Computed values

According to harmonic transition-state theory on RPBE//rev-vdW-DF2, the reaction CHCHCHCHCH* + O* → CHCHCCHCH* + OH* on Ir(100) (remark: a lower path, on which other bonds change too, may exist) has a log10 of the forward rate constant in s⁻¹ (200 °C, per site at unit coverages) of -2.5, a log10 of the forward rate constant in s⁻¹ (300 °C, per site at unit coverages) of 0.2, a log10 of the forward rate constant in s⁻¹ (400 °C, per site at unit coverages) of 2.1 and a log10 of the backward rate constant in s⁻¹ (300 °C, per site at unit coverages) of -7.2. At the harmonic transition-state theory on r2SCAN+rVV10//rev-vdW-DF2 level, the reaction Rh(MeCp)(chd)* → Rh(cyclo[CH2CHCHCHCHCH])(MeCp)* + H* on Rh(100) (chd: 1,3-cyclohexadiene) (remark: the same calculation in rev-vdW-DF2 missed its lab check on barriers; an adsorbed state has a lower form, perhaps behind a barrier; a lower path, on which other bonds change too, may exist) shows a log10 of the forward rate constant in s⁻¹ (200 °C) of 4.8, a log10 of the forward rate constant in s⁻¹ (300 °C) of 6.2 and a log10 of the forward rate constant in s⁻¹ (400 °C) of 7.1. According to harmonic transition-state theory on r2SCAN+rVV10//rev-vdW-DF2, the reaction CH3CHC* → CH2CHC* + H* on Al-terminated Ni2Al3(10-11) (remark: the same calculation in rev-vdW-DF2 missed its lab check on barriers) has a log10 of the forward rate constant in s⁻¹ (200 °C) of 2.3, a log10 of the forward rate constant in s⁻¹ (300 °C) of 4.2, a log10 of the forward rate constant in s⁻¹ (400 °C) of 5.5 and a log10 of the backward rate constant in s⁻¹ (300 °C, per site at unit coverages) of 3.2. At the harmonic transition-state theory on optB88-vdW//rev-vdW-DF2 level, the reaction Mo(CH2CHCH2)Cp(CO)2* + O* → Mo(CH2CHCH2)Cp(CO)* + CO2* on Mo(321) (remark: the same calculation in rev-vdW-DF2 missed its lab check on barriers; an adsorbate's ring lies on the surface, and has nearly left its metal; the barrier may be too low, as DFT didn't follow the whole path) shows a log10 of the forward rate constant in s⁻¹ (200 °C, per site at unit coverages) of -11.6, a log10 of the forward rate constant in s⁻¹ (300 °C, per site at unit coverages) of -7.3, a log10 of the forward rate constant in s⁻¹ (400 °C, per site at unit coverages) of -4.2 and a log10 of the backward rate constant in s⁻¹ (300 °C, per site at unit coverages) of -4.0. At the harmonic transition-state theory on r2SCAN+rVV10//rev-vdW-DF2 level, the surface reaction SiH3N(CH3)2(a) → N(CH3)2(a) + SiH3(a) on NiSi(010) terminated by both Ni and Si atoms (cell with b < a < c) (remark: the same calculation in rev-vdW-DF2 missed its lab check on barriers) shows a log10 of the forward rate constant in s⁻¹ (200 °C) of 9.2, a log10 of the forward rate constant in s⁻¹ (300 °C) of 10.1, a log10 of the forward rate constant in s⁻¹ (400 °C) of 10.7 and a log10 of the reaction probability per collision from the gas (300 °C) of 0.0. At the harmonic transition-state theory on optB88-vdW//rev-vdW-DF2 level, the reaction HCl* → Cl* + H* on Ru(0001) precovered with 6.9 Cl per nm² (1.02 nm² cell) (remark: the same calculation in rev-vdW-DF2 missed its lab check on clean surfaces' barriers; an adsorbed state may be short-lived; the saddle is mainly another motion than the bond's breaking) shows a log10 of the forward rate constant in s⁻¹ (200 °C) of 9.7, a log10 of the forward rate constant in s⁻¹ (300 °C) of 10.2 and a log10 of the forward rate constant in s⁻¹ (400 °C) of 10.6. According to harmonic transition-state theory on RPBE//rev-vdW-DF2, the reaction AlI3* → AlI2* + I* on Al-terminated θ-CuAl2(001) precovered with 15.7 Al per nm² (1.46 nm² cell) (remark: an adsorbed state may be short-lived; may be too fast, as any rise to the separated fragments isn't counted) has a log10 of the forward rate constant in s⁻¹ (200 °C) of 11.7, a log10 of the forward rate constant in s⁻¹ (300 °C) of 11.8 and a log10 of the forward rate constant in s⁻¹ (400 °C) of 11.9. At the harmonic transition-state theory on optB88-vdW//rev-vdW-DF2 level, the reaction of adsorbed RuCl2(CO)3 with adsorbed Al to form adsorbed RuCl(CO)3 and adsorbed AlCl on Al/Ru-terminated RuAl(110) (remark: the same calculation in rev-vdW-DF2 missed its lab check on barriers) shows a log10 of the forward rate constant in s⁻¹ (200 °C, per site at unit coverages) of 9.0, a log10 of the forward rate constant in s⁻¹ (300 °C, per site at unit coverages) of 9.7, a log10 of the forward rate constant in s⁻¹ (400 °C, per site at unit coverages) of 10.2 and a log10 of the backward rate constant in s⁻¹ (300 °C, per site at unit coverages) of 0.5. According to harmonic transition-state theory on optB88-vdW//rev-vdW-DF2, the reaction Al(N(CH3)2)(CH3)* → Al(N(CH3)2)* + CH3* on Al-terminated D023-ZrAl3(110) (remark: the same calculation in rev-vdW-DF2 missed its lab check on barriers) has a log10 of the forward rate constant in s⁻¹ (200 °C) of 3.9, a log10 of the forward rate constant in s⁻¹ (300 °C) of 5.4, a log10 of the forward rate constant in s⁻¹ (400 °C) of 6.4 and a log10 of the backward rate constant in s⁻¹ (300 °C, per site at unit coverages) of 11.2.